Calculated properties

Compound & Symmetry & System & Theory & Remark & Result \\
\hline
HF adsorbed on amorphous Al2O3 with 7.2 OH per nm² & - & coverage 0.90 per nm², intact & RPBE-D3//r2SCAN+rVV10 & not checked against measurements; one small patch, and a learned potential made the glass; the surface is metastable, as it has a lower form; at best metastable, as a reacted form is lower in r2SCAN+rVV10 & adsorption energy (negative if bound) -0.82 eV \\
wurtzite Al$_{0.67}$Sc$_{0.33}$N (0001) film sandwiched between short-circuited MoO$_2$-terminated SrMoO$_3$(001) electrodes & - & 8 cation planes thick, ordered alloy with zigzag chains of the rarer cation, cubic perovskite SrMoO3 strained to fit the film, single domain, polarity named as it started, at the interface that the polarization points away from & r2SCAN+rVV10 & not checked against measurements; the film didn't stay uniform, so its phase and any polarization are only the starting ones; an electrode reconstructed; an interface reacted & out-of-plane separation Δz between the film's outermost cations and the electrode's terminating plane 2.55 Å; buckling of the interfacial electrode plane 2.87 Å; Q$_{Bader}$/A of the electrode's nearer half 0.33 e/nm²; ⟨q$_{Bader}$⟩ of the film's outermost N atoms -1.88 e; signed distance from the film's outermost cation plane to its outermost nitrogen atom (outward positive) 2.50 Å \\
cubic Al$_3$Li & Pm$\bar{3}$m & Li interstitial & RPBE & not checked against measurements & effective E$_f$ of the defect in stoichiometric material at 300 °C 1.97 eV \\
cleavage of bromine from surface-bound SiBr$_3$CH$_3$, with SiBr$_2$CH$_3$ and Br both staying adsorbed, on Mo$_3$Si(110) terminated by silicon & - & - & harmonic transition-state theory on rev-vdW-DF2 & this method missed its lab check on barriers; DFT didn't follow the whole path & log10 k$_b$ (s⁻¹ per site, unit coverages) at 300 °C -1.1; log10 γ at 300 °C, γ = reaction probability per gas-surface collision -0.8 \\
gas-phase electron-impact dissociative ionization e + GaF(NH$_2$) → GaF⁺ + NH$_2$ + 2e & - & - & PBE0-D3(BJ)//ωB97X-D3(BJ) & not checked against measurements & E$_{th}$ (thermochemical, 0 K) 11.70 eV \\
nickel at the coincidence-lattice interface of copper (111) with the (0001) face of β-phase Si$_3$N$_4$ & - & solute coverage 1 atom per 0.50 nm², 9:1 coincidence cell, 0° rotation, Si$_3$N$_4$ strained -0.3% and -0.3% & RPBE & not checked against measurements; an idealized interface, with no sites tried inside the Si3N4 & energy change on moving the solute from a substitutional site in bulk Cu to the most stable segregation site -0.22 eV \\
Li/Si co-substituted wurtzite AlN with cation-site fractions of 12.5% Li and 25% Si & - & zero stress, one Al$_{30}$Si$_{12}$Li$_6$N$_{48}$ special quasirandom structure (SQS), single-domain & PBEsol & not checked against measurements & C11 341 GPa; C12 117 GPa; C13 99 GPa; C33 320 GPa; C44 104 GPa \\
perovskite polymorph of SrZrO$_3$ & - & (001) thin film at a biaxial misfit strain of 0%, Pnma symmetry & DD-PBE0 on r2SCAN+rVV10 geometries & not checked against measurements & calculated energy gap 5.77 eV \\
gas-phase reaction GaF3(NHMe2) → GaF3 + HNMe2 & - & - & CCSD(T)//PBE0-D3(BJ) & - & ΔH$_{diss}$(298 K) of the bond 183.3 kJ/mol \\
amorphous InGaZnO$_4$ generated with a cooling rate of 270 K/ps & - & Zn atom (neighbours O at 1.90, 1.91, 1.99 and 2.22 Å; nearest metal Zn at 2.68 Å; 2.7 Å from the defect) at an O vacancy (charge +2; the missing O was bonded to 2 Ga and 1 Zn; nearest metals Ga at 2.1 Å, Ga at 2.7 Å, Zn at 2.7 Å, Ga at 3.4 Å and Zn at 3.9 Å) & LAK ΔSCF on r2SCAN geometries & not checked against measurements; a learned potential made the glass; without the cell's charged background, about 0.2 eV higher per unit of positive charge & Zn 2p chemical shift in binding energy, referenced to the average of all Zn sites in the defect-free film 0.30 eV \\
HN(CH$_3$)$_2$/TiSi(210) (Si termination, lattice parameters b < c < a) & - & - & rev-vdW-DF2 & this method missed its lab check on binding energies & harmonic Gibbs free energy of adsorption at 10 Pa and 200 °C -0.11 eV; harmonic Gibbs free energy of adsorption at 10 Pa and 300 °C 0.15 eV; harmonic Gibbs free energy of adsorption at 10 Pa and 400 °C 0.40 eV \\
monoclinic ZrO2 & P21/c & interstitial Zr, charge +1, spin 1/2, about C1 symmetry, nucleus: Zr with 7 O at 2.06 to 2.33 Å and 1 Zr at 2.57 Å, 2.57 Å from the atom with the most spin & r2SCAN on HSE06 geometries & - & local spin population from Voronoi analysis 0.056 electrons \\
superlattice of alternating (111) layers of perovskite SrTiO$_3$ and BaZrO$_3$ & - & 3 and 1 cation planes in turn, stress-free, space group R3, pseudocubic axes a ≤ b ≤ c, single domain at 0 K and fixed strain & r2SCAN+rVV10 with PBEsol's Born charges and ε∞ & this method missed its lab check; functionals disagree on how polar it is; the cell is polar, so this may be a frozen ferroelectric's response; omits the quantum motion that keeps real SrTiO3 non-polar & lowest eigenvalue of ε(0) 214; middle eigenvalue of ε$_{static}$ 580; maximum static dielectric eigenvalue ε$_{max}$ 660 \\
step AlI$_3$(ad) + [Ni(tmeda)Cl$_2$](ad) → AlClI$_3$(ad) + [Ni(tmeda)Cl](ad) at the Al/Ni-terminated (110) face of NiAl & - & tmeda: tetramethylethylenediamine & rev-vdW-DF2 & this method missed its lab check; the saddle is mainly another motion than the bond's breaking; further bonds break past the saddle; the top lies below the separated reactants or products & reaction barrier referenced to the separately adsorbed reactants -0.07 eV \\
full-Heusler ScNi$_2$In & - & r²SCAN geometry & PBEsol + Boltzmann transport with a constant relaxation time & the same calculation in r2SCAN missed its lab check on Hall coefficients for a constant mean free path & ordinary R$_H$ at 295 K (low-field limit, negative if electron-like) 0.512 ×10⁻¹⁰ m³/C \\
beta-Ga2O3 & C2/m & Mg on Ga's site next to interstitial H, charge 0, at a 6-fold site of Ga, C1 symmetry & HSE06 at r2SCAN's lattice & - & H-O bond distance at the defect site 0.974 Å; d(H···O) from the defect H to the closest acceptor it faces 1.93 Å \\
cleavage of the GaI–F bond in gas-phase GaFI & - & - & PBE0-D3(BJ)//ωB97X-D3(BJ) & not checked against measurements & BDE(0 K) 3.24 eV \\
OH-terminated α-cristobalite SiO$_2$(101) with 4.9 single Si-OH groups per nm² & - & band of the antisymmetric Si-H stretch of SiH3 bonded to O (one mode per cell) at the reacting site after the step Hf-O-H* + SiH3(NiPr2) → Hf-O-SiH3* + HNiPr2 (earlier: HfCl4 binds at O-H and loses Cl as HCl, then H2O replaces the grafted group's Cl with OH, releasing HCl (three times)), computational cell 1.6 nm² in area & rev-vdW-DF2 & such values missed their lab check in r2SCAN+rVV10; the product may have lower forms & harmonic vibrational frequency 2150 cm^-1 \\
B2 RhZn & - & - & r2SCAN + spin-orbit coupling & not checked against measurements & A$_{FS}$ (sum of spin-up and spin-down) 41.8 Å⁻²; mean Fermi velocity v$_F$ 7.75 ×10⁵ m/s; density of states at the Fermi level 0.494 states/(eV atom) \\
reaction Ir(acac)(CO)2(g) + AlH(CH3)2(g) → IrAl(s) + CH3C(O)CHCCH2(g) + 1/3 CH3CCH(g) + 3 CO(g) + 10/3 H2(g) & - & acac: acetylacetonate & ωB97M-V with measured sublimation enthalpies and rev-vdW-DF2's formation energy of the solid & this method missed its lab check & reaction enthalpy at 298 K 2.54 eV \\
overlayer of NH on Si-terminated C54-phase TiSi$_2$(111) & - & slab area 1.36 × 10⁻¹⁴ cm² per cell & rev-vdW-DF2 & the surface itself rearranges & work function at a coverage of 2.2 per nm² 4.12 eV; q$_{Bader}$ per adsorbate (average, 2.2 nm⁻²) -1.41 e; work function at a coverage of 4.4 per nm² 3.68 eV; q$_{Bader}$ per adsorbate (average, 4.4 nm⁻²) -1.45 e; work function at a coverage of 11.0 per nm² 2.84 eV; q$_{Bader}$ per adsorbate (average, 11.0 nm⁻²) -1.48 e \\
cubic cobalt monosilicide (CoSi) & P2$_1$3 & Co vacancy defect & RPBE + dilute-defect thermodynamics & not checked against measurements & low-T effective defect formation energy, E$_f$^eff, for the on-stoichiometry crystal 1.15 eV \\
cubic Y2O3 & Ia-3 & interstitial K & r²SCAN & this charge state isn't settled & QTAIM charge of the K atom with the defect in the +1 charge state 0.73 e; QTAIM charge of the K atom with the defect in the -1 charge state 0.71 e \\
hexagonal LaZnGa & P6$_3$/mmc & r²SCAN geometry & r2SCAN + Boltzmann transport with a constant mean free path & this method missed its lab check; the mean Hall coefficient's sign depends on the scattering that is assumed; the bands' parts of the mean Hall coefficient nearly cancel, so unequal scattering could change even its sign & ordinary low-field Hall coefficient R$_H$ for B ∥ a at 295 K (negative for electrons) -0.308 ×10⁻¹⁰ m³/C; ordinary weak-field Hall coefficient at 295 K with the field along the c axis (negative for electron-like carriers) -1.39 ×10⁻¹⁰ m³/C; low-field ordinary Hall constant at 295 K, averaged over field directions (positive if hole-like) -0.668 ×10⁻¹⁰ m³/C \\
a single Rh adatom at a B step (with a triangular microfacet), with Mg in every second site of its edge, of Rh(111) & - & - & transition-state theory on r2SCAN+rVV10 with PBEsol's prefactor & this method missed its lab check on barriers; the adatom is metastable, as it's lower once it enters or rearranges the surface; the slab's magnetism may be an artefact; the added element's arrangement is assumed & step-edge diffusion hop rate per path along the lower side of the step at 25 °C 5.0 s⁻¹; step-edge diffusion hop rate per path along the lower side of the step at 100 °C 1100 s⁻¹; step-edge diffusion hop rate per path along the lower side of the step at 250 °C 530000 s⁻¹; step-edge diffusion hop rate per path along the lower side of the step at 400 °C 1.6e+07 s⁻¹ \\
gas-phase reaction Hf(CH3O)3Cp + C6H5OH → Hf(OC6H5)(CH3O)3 + CpH & - & second reactant: a molecular model of a phenolic hydroxyl; surface modeled: an oxidised carbon mask, or a resist & transition-state theory with Eckart tunneling on PW6B95-D3(BJ)//ωB97X-D3(BJ) & not checked against measurements; part of the path wasn't followed, so the barrier may be higher & log10 of the high-pressure-limit rate constant (cm³ molecule⁻¹ s⁻¹) at 100 °C -24.3; log10 of the high-pressure-limit rate constant (cm³ molecule⁻¹ s⁻¹) at 200 °C -22.7; log10 of the high-pressure-limit rate constant (cm³ molecule⁻¹ s⁻¹) at 300 °C -21.6; log10 of the high-pressure-limit rate constant (cm³ molecule⁻¹ s⁻¹) at 400 °C -20.7 \\
CaF2-type cobalt disilicide & - & complex formed by Ti on the Co site and a Co vacancy defect, ground-state configuration along the migration path & RPBE & not checked against measurements & lowest principal elastic dipole moment (positive sign: defect expands the lattice) 2.8 eV; second-largest principal component of the elastic dipole tensor (positive if the defect expands the lattice) 4.7 eV; largest principal value of the elastic dipole tensor (positive for lattice expansion) 5.2 eV \\
orthorhombic Rh$_5$Ga$_2$As & Pbam & after r2SCAN structural relaxation, unit cell with c < a < b & LAK & - & mean Fermi velocity v$_F$ 2.50 ×10⁵ m/s \\
Si(001)-(2×1) surface terminated with hydrogen except at the reaction site & - & band of the Si-Si stretch of SiH3 bonded to Si (mixed with the motion of the slab's own bonds; one mode per cell) at the reacting site after the step Si2H6(g) → Si2H5* + H* (at the two atoms of one dimer (bare Si and bare Si)), computational cell 2.4 nm² in area & PBEsol & the product may have lower forms & harmonic vibrational frequency 404 cm^-1 \\
wurtzite AlN alloyed with Si at 8.33% of the metal sites and C at 8.33% of the non-metal sites & - & zero stress, one Al$_{44}$Si$_4$C$_4$N$_{44}$ special quasirandom structure (SQS), single-domain & HSE06 & not checked against measurements & C11 410 GPa; C12 140 GPa; C13 108 GPa; C33 379 GPa; C44 124 GPa \\
Rh on Pt's site in free-standing monolayer 1T-PtSe2 & - & - & r2SCAN+rVV10 & not checked against measurements & formation energy when neutral (from fcc Rh and fcc Pt) 0.60 eV \\
face-centered cubic iridium & - & vacancy-mediated Ta diffusion on the Ir sublattice, path: the lowest for long-range travel & r²SCAN & - & diffusion energy barrier 2.64 eV \\